Simulation summary

Crystal & Space group & Case & Functional & Remark & Result \\
\hline
SnIrLu & No. 189 & r2SCAN structure & r²SCAN with spin–orbit coupling & - & areal ballistic conductance for transport normal to the (0001) plane 0.524 ×10¹⁵ S/m²; areal ballistic conductance for transport normal to the (10-10) plane 0.284 ×10¹⁵ S/m²; areal ballistic conductance for transport normal to the (11-20) plane 0.284 ×10¹⁵ S/m²; areal ballistic conductance for transport normal to the (10-11) plane 0.477 ×10¹⁵ S/m² \\
InIrLi$_2$ & No. 216 & - & PBEsol & not checked against measurements & areal ballistic conductance for transport normal to the (001) plane 0.674 ×10¹⁵ S/m²; areal ballistic conductance for transport normal to the (110) plane 0.652 ×10¹⁵ S/m²; areal ballistic conductance for transport normal to the (111) plane 0.645 ×10¹⁵ S/m²; ⟨G/A⟩ in the ballistic limit, averaged over all plane normals 0.661 ×10¹⁵ S/m² \\
LuNi4B & P6/mmm & - & PBEsol & not checked against measurements & areal ballistic conductance for transport normal to the (0001) plane 0.666 ×10¹⁵ S/m²; areal ballistic conductance for transport normal to the (10-10) plane 0.373 ×10¹⁵ S/m²; areal ballistic conductance for transport normal to the (11-20) plane 0.375 ×10¹⁵ S/m²; areal ballistic conductance for transport normal to the (10-11) plane 0.515 ×10¹⁵ S/m²; ⟨G/A⟩ in the ballistic limit, averaged over all plane normals 0.511 ×10¹⁵ S/m² \\
TiP & P63/mmc & r2SCAN structure & LAK & - & areal ballistic conductance for transport normal to the (0001) plane 0.268 ×10¹⁵ S/m²; areal ballistic conductance for transport normal to the (10-10) plane 0.355 ×10¹⁵ S/m²; areal ballistic conductance for transport normal to the (11-20) plane 0.367 ×10¹⁵ S/m²; areal ballistic conductance for transport normal to the (10-11) plane 0.353 ×10¹⁵ S/m² \\
C14 CdCu$_2$ & - & r2SCAN structure & LAK & - & areal ballistic conductance for transport normal to the (0001) plane 0.687 ×10¹⁵ S/m²; areal ballistic conductance for transport normal to the (10-10) plane 0.789 ×10¹⁵ S/m²; areal ballistic conductance for transport normal to the (11-20) plane 0.817 ×10¹⁵ S/m²; areal ballistic conductance for transport normal to the (10-11) plane 0.779 ×10¹⁵ S/m² \\
PtZrSi & No. 62 & r2SCAN structure, axes b < a < c & PBEsol & - & areal ballistic conductance for transport normal to the (001) plane 0.0592 ×10¹⁵ S/m²; areal ballistic conductance for transport normal to the (100) plane 0.0523 ×10¹⁵ S/m²; areal ballistic conductance for transport normal to the (010) plane 0.0716 ×10¹⁵ S/m²; areal ballistic conductance for transport normal to the (110) plane 0.0688 ×10¹⁵ S/m²; areal ballistic conductance for transport normal to the (101) plane 0.0566 ×10¹⁵ S/m²; areal ballistic conductance for transport normal to the (011) plane 0.0698 ×10¹⁵ S/m² \\
BaNi2P2 & I4/mmm & r2SCAN structure & PBEsol & - & areal ballistic conductance for transport normal to the (001) plane 0.412 ×10¹⁵ S/m²; areal ballistic conductance for transport normal to the (100) plane 0.838 ×10¹⁵ S/m²; areal ballistic conductance for transport normal to the (110) plane 0.838 ×10¹⁵ S/m²; areal ballistic conductance for transport normal to the (101) plane 0.820 ×10¹⁵ S/m²; areal ballistic conductance for transport normal to the (111) plane 0.828 ×10¹⁵ S/m² \\
ZrSn2 & Fddd & r2SCAN structure, axes a < b < c & LAK & - & areal ballistic conductance for transport normal to the (001) plane 0.368 ×10¹⁵ S/m²; areal ballistic conductance for transport normal to the (100) plane 0.449 ×10¹⁵ S/m²; areal ballistic conductance for transport normal to the (010) plane 0.393 ×10¹⁵ S/m²; areal ballistic conductance for transport normal to the (110) plane 0.433 ×10¹⁵ S/m²; areal ballistic conductance for transport normal to the (101) plane 0.425 ×10¹⁵ S/m²; areal ballistic conductance for transport normal to the (011) plane 0.413 ×10¹⁵ S/m² \\
MnP-type ZrTe & - & r2SCAN structure, axes b < c < a & PBEsol & - & areal ballistic conductance for transport normal to the (001) plane 0.181 ×10¹⁵ S/m²; areal ballistic conductance for transport normal to the (100) plane 0.189 ×10¹⁵ S/m²; areal ballistic conductance for transport normal to the (010) plane 0.229 ×10¹⁵ S/m²; areal ballistic conductance for transport normal to the (110) plane 0.229 ×10¹⁵ S/m²; areal ballistic conductance for transport normal to the (101) plane 0.185 ×10¹⁵ S/m²; areal ballistic conductance for transport normal to the (011) plane 0.222 ×10¹⁵ S/m² \\
D024 Pt$_3$Hf & No. 194 & r2SCAN structure & LAK & - & areal ballistic conductance for transport normal to the (0001) plane 0.137 ×10¹⁵ S/m²; areal ballistic conductance for transport normal to the (10-10) plane 0.0888 ×10¹⁵ S/m²; areal ballistic conductance for transport normal to the (11-20) plane 0.0893 ×10¹⁵ S/m²; areal ballistic conductance for transport normal to the (10-11) plane 0.103 ×10¹⁵ S/m² \\
niccolite (NiAs) & - & - & r2SCAN & not checked against measurements; the lattice has imaginary phonons at 295 K in one or more functionals & areal ballistic conductance for transport normal to the (0001) plane 0.994 ×10¹⁵ S/m²; areal ballistic conductance for transport normal to the (10-10) plane 0.856 ×10¹⁵ S/m²; areal ballistic conductance for transport normal to the (11-20) plane 0.883 ×10¹⁵ S/m²; areal ballistic conductance for transport normal to the (10-11) plane 0.877 ×10¹⁵ S/m²; ⟨G/A⟩ in the ballistic limit, averaged over all plane normals 0.883 ×10¹⁵ S/m² \\
ε-Cu3Sn & Pmmn & r2SCAN structure, axes a < c < b & r2SCAN & - & areal ballistic conductance for transport normal to the (111) plane 0.778 ×10¹⁵ S/m² \\
Co$_2$ZrSi$_2$ & No. 139 & - & r2SCAN & not checked against measurements & areal ballistic conductance for transport normal to the (001) plane 0.734 ×10¹⁵ S/m²; areal ballistic conductance for transport normal to the (100) plane 0.497 ×10¹⁵ S/m²; areal ballistic conductance for transport normal to the (110) plane 0.481 ×10¹⁵ S/m²; areal ballistic conductance for transport normal to the (101) plane 0.535 ×10¹⁵ S/m²; areal ballistic conductance for transport normal to the (111) plane 0.509 ×10¹⁵ S/m²; ⟨G/A⟩ in the ballistic limit, averaged over all plane normals 0.585 ×10¹⁵ S/m² \\
Ni$_4$YP$_2$ & No. 136 & r2SCAN structure & r²SCAN with spin–orbit coupling & - & areal ballistic conductance for transport normal to the (001) plane 0.518 ×10¹⁵ S/m²; areal ballistic conductance for transport normal to the (100) plane 0.386 ×10¹⁵ S/m²; areal ballistic conductance for transport normal to the (110) plane 0.400 ×10¹⁵ S/m²; areal ballistic conductance for transport normal to the (101) plane 0.498 ×10¹⁵ S/m²; areal ballistic conductance for transport normal to the (111) plane 0.482 ×10¹⁵ S/m² \\
LuNiGe3 & Cmmm & r2SCAN structure, axes c < a < b & LAK & - & areal ballistic conductance for transport normal to the (111) plane 0.405 ×10¹⁵ S/m² \\
FeB-type TiSi & No. 62 & r2SCAN structure, axes b < c < a & PBEsol & - & areal ballistic conductance for transport normal to the (111) plane 0.253 ×10¹⁵ S/m² \\
C15 Os$_2$La & No. 227 & r2SCAN structure & r²SCAN with spin–orbit coupling & - & areal ballistic conductance for transport normal to the (001) plane 0.649 ×10¹⁵ S/m²; areal ballistic conductance for transport normal to the (110) plane 0.637 ×10¹⁵ S/m²; areal ballistic conductance for transport normal to the (111) plane 0.632 ×10¹⁵ S/m² \\
ScOs2 & P63/mmc & r2SCAN structure & PBEsol & - & areal ballistic conductance for transport normal to the (0001) plane 0.970 ×10¹⁵ S/m²; areal ballistic conductance for transport normal to the (10-10) plane 0.492 ×10¹⁵ S/m²; areal ballistic conductance for transport normal to the (11-20) plane 0.499 ×10¹⁵ S/m²; areal ballistic conductance for transport normal to the (10-11) plane 0.690 ×10¹⁵ S/m² \\
AlB2-type Ga$_2$Ca & No. 191 & r2SCAN structure & PBEsol & the lattice has imaginary phonons at 295 K in one or more functionals & areal ballistic conductance for transport normal to the (0001) plane 0.491 ×10¹⁵ S/m²; areal ballistic conductance for transport normal to the (10-10) plane 0.465 ×10¹⁵ S/m²; areal ballistic conductance for transport normal to the (11-20) plane 0.467 ×10¹⁵ S/m²; areal ballistic conductance for transport normal to the (10-11) plane 0.480 ×10¹⁵ S/m² \\
Os$_2$LaB$_2$ & No. 70 & r2SCAN structure, axes a < b < c & r2SCAN & - & areal ballistic conductance for transport normal to the (111) plane 0.282 ×10¹⁵ S/m² \\
NiSi & No. 59 & r2SCAN structure, axes a < b < c & LAK & - & areal ballistic conductance for transport normal to the (111) plane 0.527 ×10¹⁵ S/m² \\
Ag$_5$Sr & No. 191 & - & HSE06 & not checked against measurements & areal ballistic conductance for transport normal to the (0001) plane 0.760 ×10¹⁵ S/m²; areal ballistic conductance for transport normal to the (10-10) plane 0.534 ×10¹⁵ S/m²; areal ballistic conductance for transport normal to the (11-20) plane 0.546 ×10¹⁵ S/m²; areal ballistic conductance for transport normal to the (10-11) plane 0.702 ×10¹⁵ S/m²; ⟨G/A⟩ in the ballistic limit, averaged over all plane normals 0.635 ×10¹⁵ S/m² \\
rock-salt YAs & - & r2SCAN structure & LAK & - & areal ballistic conductance for transport normal to the (001) plane 0.0540 ×10¹⁵ S/m²; areal ballistic conductance for transport normal to the (110) plane 0.0552 ×10¹⁵ S/m²; areal ballistic conductance for transport normal to the (111) plane 0.0560 ×10¹⁵ S/m² \\
Ir$_3$ScB & No. 221 & r2SCAN structure & r²SCAN with spin–orbit coupling & - & areal ballistic conductance for transport normal to the (001) plane 0.553 ×10¹⁵ S/m²; areal ballistic conductance for transport normal to the (110) plane 0.520 ×10¹⁵ S/m²; areal ballistic conductance for transport normal to the (111) plane 0.535 ×10¹⁵ S/m² \\